Computed values

## CsRbAu2O2 [Immm]
HSE06 results
shear modulus (Hill average): 10.27 GPa
Young's modulus (Hill average): 27.15 GPa
energy of mixing from RbAuO and CsAuO in the I4/mmm structure: 5.445 meV/atom
Poisson's ratio (Hill average): 0.322
longitudinal speed of sound in a polycrystal: 2.401 km/s
transverse speed of sound in a polycrystal: 1.229 km/s

## V4CoOs3 [Im-3m]
r2SCAN results
remark: doubtful
shear modulus (Hill average): 135.7 GPa
Young's modulus (Hill average): 349.6 GPa
highest zone-centre vibration of the computed cell: 299.0 cm⁻¹
orbital moment of the most magnetic element: 0.050 μB
Poisson's ratio (Hill average): 0.288
longitudinal speed of sound in a polycrystal: 5.925 km/s

## NaSnF2Br [P21/m]
PET-MAD-S 1.6 (machine-learned potential) results
shear modulus (Hill average): 9.61 GPa
Young's modulus (Hill average): 25.64 GPa
Poisson's ratio (Hill average): 0.334
longitudinal speed of sound in a polycrystal: 3.043 km/s
transverse speed of sound in a polycrystal: 1.520 km/s
elastic Debye temperature: 184.8 K

## Sc2HfSiO7 [Cm]
MACE-MPA-0 (machine-learned potential) results
shear modulus (Hill average): 43.30 GPa
Young's modulus (Hill average): 116.1 GPa
Poisson's ratio (Hill average): 0.341

## MgAgInSe3 [Cm]
N12 results
shear modulus (Hill average): 15.15 GPa
Young's modulus (Hill average): 41.05 GPa
Poisson's ratio (Hill average): 0.354
longitudinal speed of sound in a polycrystal: 3.683 km/s
transverse speed of sound in a polycrystal: 1.749 km/s
elastic Debye temperature: 195.2 K

## MgGaAlSe3Te [P1]
HSE06 results
shear modulus (Hill average): 19.51 GPa
Young's modulus (Hill average): 49.48 GPa
Poisson's ratio (Hill average): 0.268
longitudinal speed of sound in a polycrystal: 3.818 km/s
transverse speed of sound in a polycrystal: 2.148 km/s
elastic Debye temperature: 236.5 K

## Li2MgCoF6 [R3]
r2SCAN results
shear modulus (Hill average): 42.09 GPa
Young's modulus (Hill average): 107.8 GPa
elastic constant C11: 138.8 GPa
elastic constant C12: 55.87 GPa
elastic constant C13: 53.94 GPa
elastic constant C33: 132.5 GPa

## A15 Mo3Si
PET-OMat-S (machine-learned potential) results
shear modulus (Hill average): 133.7 GPa
Young's modulus (Hill average): 338.8 GPa
elastic constant C11: 483.0 GPa
elastic constant C12: 122.3 GPa
elastic constant C44: 109.2 GPa
Poisson's ratio (Hill average): 0.267
experimental value: Young's modulus 295 GPa (A15), C11 505 GPa (single crystal, nanoindentation), C44 130 GPa (single crystal, nanoindentation)

## RbLiSnCl6 [P312]
SevenNet-l3i5+D3(BJ) (machine-learned potential) results
shear modulus (Hill average): 7.07 GPa
Young's modulus (Hill average): 18.51 GPa
elastic constant C11: 31.31 GPa
elastic constant C12: 13.50 GPa
elastic constant C13: 12.20 GPa
elastic constant C33: 16.46 GPa

## Pd4Au3Sn [I4/mmm]
PET-OMAD-S (machine-learned potential) results
shear modulus (Hill average): 44.50 GPa
Young's modulus (Hill average): 122.6 GPa
elastic constant C11: 222.3 GPa
elastic constant C12: 116.9 GPa
elastic constant C13: 157.4 GPa
elastic constant C33: 197.1 GPa

## YIrBi [P-62m]
PET-OMat-S (machine-learned potential) results
shear modulus (Hill average): 44.90 GPa
Young's modulus (Hill average): 118.1 GPa
elastic constant C11: 178.1 GPa
elastic constant C12: 78.17 GPa
elastic constant C13: 80.99 GPa
elastic constant C33: 133.0 GPa

## Ta2Ti2Mo5 [Fmm2]
EAM (force field) results
shear modulus (Hill average): 88.85 GPa
Young's modulus (Hill average): 232.9 GPa
highest zone-centre vibration of the computed cell: 269.6 cm⁻¹
energy of mixing from Ti4Mo5 and Ta4Mo5 in the Fmmm structure: 33.19 meV/atom
Poisson's ratio (Hill average): 0.310
longitudinal speed of sound in a polycrystal: 5.543 km/s

## ThCuAsO [P4/nmm]
MACE-MPA-0 (machine-learned potential) results
shear modulus (Hill average): 59.60 GPa
Young's modulus (Hill average): 154.9 GPa
elastic constant C11: 235.2 GPa
elastic constant C12: 85.23 GPa
elastic constant C13: 99.39 GPa
elastic constant C33: 145.6 GPa

## Na3MoO3F3 [R3]
PBEsol results
shear modulus (Hill average): 24.19 GPa
Young's modulus (Hill average): 61.87 GPa
elastic constant C11: 86.76 GPa
elastic constant C12: 36.15 GPa
elastic constant C13: 29.00 GPa
elastic constant C33: 64.40 GPa

## PdAuCu3 [C2/c]
EAM (force field) results
shear modulus (Hill average): 28.98 GPa
Young's modulus (Hill average): 80.76 GPa
Poisson's ratio (Hill average): 0.393
longitudinal speed of sound in a polycrystal: 3.693 km/s
transverse speed of sound in a polycrystal: 1.548 km/s
elastic Debye temperature: 218.6 K

## Ni2CuAl5 [R3m]
MACE-MPA-0 (machine-learned potential) results
shear modulus (Hill average): 37.67 GPa
Young's modulus (Hill average): 100.9 GPa
elastic constant C11: 136.5 GPa
elastic constant C12: 83.60 GPa
elastic constant C13: 75.99 GPa
elastic constant C33: 207.3 GPa